Calculated properties

Compound, Space group, Theory, Result
K2YNpS4, P2/m, r2SCAN+rVV10, mean atomic volume 26 Å^3/atom
V3S, I-42m, DFT (r2SCAN), reflectivity at 450 nm 59 %; reflectivity at 550 nm 61 %; reflectivity at 633 nm 63 %; reflectivity at 650 nm 64 %
Pt14AuIn, Amm2, DFT (r2SCAN), calculated band gap including spin-orbit coupling 0.00 eV
MoRu6Al5, Cmmm, DFT (r2SCAN), E_f -0.7 eV/atom